Simulation summary

La(Y) in fergusonite yttrium niobate (1 in 8) was studied in r2SCAN meta-GGA, where its lattice parameter a equals 7.128 Å, its lattice constant b equals 11.06 Å, its c equals 5.113 Å, its average distance from the dopant site to its 8 nearest neighbors equals 2.462 Å and its relative change in volume per atom equals 1.682 %.
Within r2SCAN meta-GGA, the (100) surface of LaRu2SiAs (space group I4mm) (8.4 Å film) is found to have an average distance from each atom to its closest neighbor of 2.489 Å, a separation of the film's two opposite outermost atomic planes of 6.673 Å and a shortest interatomic distance d_min of 2.300 Å.
Within HSE06 hybrid DFT, Ge7C (space group Pm) is found to have a DOS within ~0.4 eV of E_F of 0.058 states/eV per atom.
Within PBEsol+D3(BJ), the (001) surface of MgZnO2 (space group I4_1/amd) (10.6 Å film) (remark: doubtful: it includes the strain energy of another functional's geometry) is found to have an E_surf of 1.35 J/m².